Task: estimate the LDA result for Ti5Ru3 (P4/mmm).
Answer: cell volume per atom 14.2 Å3/atom

Task: estimate the r²SCAN result for TiMoGe2Si2 (Amm2) (ε_[001] = +2%, uniaxial).
Answer: cell volume per atom 14.7 Å3/atom

Task: estimate the LAK result for Ti6PdSb2 (P-62m).
Answer: cell volume per atom 18.6 Å3/atom

Task: estimate the mBEEF result for ordered Mg0.75Zn0.25Se (R-3m) (pressurized to 5 GPa).
Answer: cell volume per atom 18.7 Å3/atom

Task: estimate the r2SCAN+D3(BJ) result for HfZrTiSe6 (Cm).
Answer: cell volume per atom 24.3 Å3/atom

Q: What does GFN1-xTB (tight binding) give for Ga2AlBP4 (Amm2)?
A: The cell volume per atom is 19.6 Å3/atom.

Q: What does LDA give for CdHg3TeSSe2 (Amm2)?
A: The cell volume per atom is 28.5 Å3/atom.

Q: What does GGA-PBEsol give for ordered Sn0.125Si0.875 (Cmm2)?
A: The cell volume per atom is 22.8 Å3/atom.

Q: What does GGA-PBEsol give for ScLaPt2Al2 (P-3m1)?
A: The cell volume per atom is 19.7 Å3/atom.

Q: What does GGA-PBEsol give for CrMn2Ni (Fm-3m) ((001) biaxial strain, ε = +1.2%) (remark: doubtful)?
A: The cell volume per atom is 11.3 Å3/atom.

Task: estimate the HSE06 result for RbMgBi (P4/nmm).
Answer: cell volume per atom 36.1 Å3/atom

Task: estimate the r²SCAN result for Hf2GeTiO8 (Cmmm).
Answer: cell volume per atom 11.2 Å3/atom

Task: estimate the GGA-PBEsol result for ordered Hg0.4Cd0.6S (R3m).
Answer: cell volume per atom 25.0 Å3/atom

Q: What does WC give for BeZn3Te3S (Cm)?
A: The cell volume per atom is 23.9 Å3/atom.

Task: estimate the PET-OMat-S (machine-learned potential) result for Pt2Fe5Pd (I4/mmm).
Answer: cell volume per atom 13.5 Å3/atom

Q: What does r2SCAN+rVV10 give for NbCd2 (P6/mmm)?
A: The cell volume per atom is 19.4 Å3/atom.

Q: What does GAM give for ordered PbSe0.2Te0.8 (C2/m)?
A: The cell volume per atom is 37.4 Å3/atom.

Q: What does optB86b-vdW give for Ga3AlNAs3 (Pm) (-0.5% biaxial strain in the (001) plane)?
A: The cell volume per atom is 19.4 Å3/atom.

Task: estimate the HSE06 result for Ga2N (P63mc).
Answer: cell volume per atom 12.4 Å3/atom

Q: What does HSE06 give for BaSr3Ag4Sb4 (C2/m)?
A: The cell volume per atom is 29.5 Å3/atom.

Task: estimate the PET-OMat-S (machine-learned potential) result for Ta2RhCu (P4/mmm).
Answer: cell volume per atom 15.5 Å3/atom

Task: estimate the r²SCAN result for PdNiB2 (Pmn21).
Answer: cell volume per atom 9.2 Å3/atom

Q: What does r2SCAN+rVV10 give for Ti2PtPd (Cmmm)?
A: The cell volume per atom is 15.2 Å3/atom.

Q: What does SG4 give for Sc2HfGa (P4/mmm)?
A: The cell volume per atom is 20.4 Å3/atom.